Computed values

[DFT-r2SCAN] Sm3IrO7 (0 1 0) surface [#6], outermost layer Sm2O3, subsurface 2 O and, on the other side, outermost layer 2 O, subsurface SmIr, 2 O, Sm2O3 and 2 O: average surface formation energy = 1.37 J/m², tensile surface stress averaged over both faces and all in-plane directions = 1.2 N/m
[DFT-r2SCAN] cadmium cyanamide (CdCN2) [#166]: ΔHf = 0.0 eV per atom
[r2SCAN with HSE06 band edges] Sr2YAg5S6 [#12], lanthanum dopant on a strontium site, under the most favorable growth conditions for the defect (remark: further charges may be stable): E_f(q = +1, EF = E_VBM) = -0.62 eV
[r2SCAN with HSE06 band edges] MgCd2S3 [#44], vacant cadmium site (remark: further charges may be stable): (3+/2+) charge transition level above the VBM = 0.01 eV, (3+/2+) charge transition level below the CBM = 2.77 eV, (−/2−) charge transition level above the VBM = 1.62 eV, (−/2−) charge transition level below the CBM = 1.16 eV
[r2SCAN+U+rVV10] cesium tetrachloroferrate(III) (CsFeCl4) [#62], (1 0 0) face, outermost layer Cl, subsurface Cs, from the bulk band edges: VBM depth below vacuum = 7.1 eV
[DFT-r2SCAN] CaCN2 [R-3m], (11-20) surface, ending in CaCN2 over CaCN2: energy of occupied surface states above the valence band maximum = 0.21 eV, surface LUMO depth below the bulk conduction band minimum = 0.36 eV, mean in-plane tensile surface stress = -0.3 N/m
[r2SCAN with HSE06 band edges] La3ZnAlS7 [#173], vacant aluminum site, under the most favorable growth conditions for the defect (remark: further charges may be stable): E_f(q = -3, EF = E_VBM) = 7.53 eV
[DFT-r2SCAN] ZrFe6Ge4 [#166], neutral vacant germanium site, Wyckoff position 6c at (0, 0, 0.13), Ge-rich limit: formation energy without structural relaxation = 2.17 eV, ΔM_tot = 0.4 μ_B